Simulation summary

hydroxylated (101) face of α-cristobalite SiO2 with 4.9 OH nm⁻² present as single silanols, band of the bend of CH bonded to two C and Hf (the 2nd highest in wavenumber of 6 such; 2 modes per cell) at the reacting site before the step O-Hf(C5H5)2Cl* + H2O → O-Hf(C5H5)2(OH)* + HCl (earlier: HfCp2Cl2 binds at O-H and loses Cl as HCl), simulation cell of 1.6 nm² by rev-vdW-DF2 (remark: such values missed their lab check in r2SCAN+rVV10) → intensity-weighted average harmonic wavenumber 1247 cm^-1